Computed values

Formula, Space group, Case, Theory, Remark, Result
monoclinic hafnium oxide, -, "Nb_Hf–H_i complex, charge -1, spin 1/2, about C1 symmetry, nucleus: Nb with 1 H at 1.76 Å and 7 O at 2.08 to 2.32 Å, part of the defect and with the most spin", r²SCAN on HSE06 geometries, "transition-metal guests' couplings missed their lab check; much of the isotropic part may be the PAW potential's error; the PAW potential put a test molecule's isotropic part far off; the orbital term is left out, and may be large; in a test radical the isotropic part was over 25% off the all-electron value", A_iso(⁹³Nb) -331 MHz
Ga-Zn-O in the amorphous phase (Ga:Zn at. ratio 2:1), -, "O atom (bonded to 2 Ga and 1 Zn; 3.68 Å from the defect) at an O vacancy (charge +2; the missing O was bonded to 3 Ga; nearest metals Ga at 2.1 Å, Ga at 2.1 Å, Ga at 2.6 Å, Ga at 2.8 Å and Zn at 2.9 Å)", LAK on r²SCAN geometries, such values missed their lab check; a learned potential made the glass, ¹⁷O QCC (C_Q) -3.34 MHz
the reaction HCOOH* + Cl* → HCOO* + HCl* on Mo(321) precovered with 7.2 Cl per nm², -, 1.11 nm² cell, r²SCAN+rVV10//rev-vdW-DF2, "not checked against measurements; the layer rearranges into a higher form than its reference, and a lower one may exist", reaction energy with each species adsorbed separately 1.50 eV
diamond cubic Si, Fd-3m, "Sn on Si's site next to interstitial C, charge -1, Cs symmetry, local vibrational mode: the 2nd highest of 4 found about its light atoms", HSE06 at r²SCAN's lattice, "the defect has a further local mode, which wasn't calculated", harmonic frequency calculated in the 64-atom host supercell with one k-point 873 cm^-1
hydrolytic Zr–N bond scission by H2O in aqueous solution (oxidised zirconium nitride surface modelled as a ZrF3-NH2 cluster), -, "extra explicit H2O: 3, medium: pure water, reaction: hydrolysis", B3LYP-D4/C-PCM, "this method missed its lab check; the metal has fewer neighbors than in many solids, so may react far more easily than its film; the metal may hold too few waters; ωB97M-V's barriers on metals are below measured ones", free energy rise between the two structures that determine the ωB97M-V barrier (25 °C) 55.8 kJ/mol
clean GaN(10-10) surface, -, "surface Ga atom (bonded to 3 N, and to F of the adsorbate; 0.1 Å below the adsorbate-free surface's top heavy atom; Ga-N 1.89 to 1.99 Å, Ga-adsorbate F 1.92 Å) beside intact adsorbed WF6, adsorbed at an areal density of 1.01/nm²", r²SCAN ΔSCF on r²SCAN+rVV10 geometries, "its lab check passed, but had no case like this; partly dissociated, with a bond stretched by over 18%", Ga 2p3/2 chemical shift referenced to the substrate's own Ga 2p3/2 line 1.21 eV; initial-state Ga 2p3/2 chemical shift referenced to the substrate signal 0.87 eV; Ga 2p3/2 final-state shift vs. the substrate line 0.34 eV
short-circuited metal-ferroelectric-metal capacitor with (001)-oriented Pca21 ZrO2 and CoAl(110) electrodes, -, "8 cation planes thick, CsCl-type CoAl strained to fit the film, abrupt single-domain model, polarization counted from cubic fluorite, polarized from bottom to top, with one O moved from the film's outermost layer into the electrode at the top interface, one per 80 Å², neutral cell", r²SCAN+rVV10, not checked against measurements; the electrode is strained by up to 6.5%, distance from the removed atom's site to the nearest zirconium after ionic relaxation 1.79 Å; distance from the removed atom's site to the nearest oxygen after ionic relaxation 1.72 Å; distance from the removed atom's site to the nearest aluminum after ionic relaxation 2.53 Å; relaxed O–Co nearest-neighbor distance of the moved O 1.93 Å; relaxed O–Al nearest-neighbor distance of the moved O 1.89 Å
(110) ZnF2 with one additional ZnF2 unit, -, "ligand transfer F* + Hhfac → hfac* + HF, which hands hfac to the added Zn atom (originally bonded to 5 F), simulation cell with a 1.65 nm² cross-section parallel to the surface", transition-state theory on rev-vdW-DF2//r²SCAN+rVV10, r2SCAN+rVV10 missed its lab check on barriers, "log10 of the surface reaction rate constant in s⁻¹ at 150 °C, from the adsorbed state 6.9; log10 of the surface reaction rate constant in s⁻¹ at 250 °C, from the adsorbed state 8.0; log10 of the surface reaction rate constant in s⁻¹ at 350 °C, from the adsorbed state 8.8"
TiO2, P42/mnm, "rutile-type structure, in shear on (110) along [001], other stresses relaxed", r²SCAN, past the first instability in r2SCAN, strain along the plane normal under 3.5% shear 0.0 %; strain along the plane normal under 7% shear 0.2 %; strain along the plane normal under 10.5% shear 0.4 %; strain along the plane normal under 14% shear 0.8 %; strain along the plane normal under 17.5% shear 1.3 %; strain along the plane normal under 21% shear 2.0 %
amorphous-phase LaAlO3, -, "reaction La-O + H2 → La-H + H-O of one molecule with one La-O bond, one scissile bond of 2.4 Å picked for a low-energy TS, attacked La centre bearing 7 O, departing O bearing 1 Al and 2 La at 102° and 125° to the scissile bond", r²SCAN+rVV10, not checked against measurements; a learned potential made the glass; the search is unsure in glasses with a metal, energy of the pre-reaction complex relative to the gas-phase molecule and the bare glass 0.28 eV
bare Cu(100) slab, -, "surface Cu atom (bonded to 8 Cu, and to Cl of the adsorbate; 0.1 Å above the adsorbate-free surface's top heavy atom; one of 2 alike) beside intact adsorbed BCl3, adsorbed at an areal density of 0.99/nm²", PBEsol ΔSCF on r²SCAN+rVV10 geometries, "its lab check passed, but had no case like this", "EB(Cu 2p3/2) (EF = 0, calibrated to one experimental line) 932.51 eV; Cu 2p3/2 chemical shift referenced to the substrate's own Cu 2p3/2 line -0.30 eV"
4H-silicon carbide, -, "Cl_C–F_i complex, 4H polytype, charge +1, spin 1/2, on the hexagonal site of C, about C1 symmetry, nucleus: Cl with 4 Si at 2.06 to 2.55 Å and 1 F at 2.18 Å, part of the defect, 2.55 Å from the atom with the most spin", r²SCAN on HSE06 geometries, -, quadrupolar coupling constant CQ of chlorine-35 -16.9 MHz; site spin magnetisation (Voronoi-cell integration) 0.022 electrons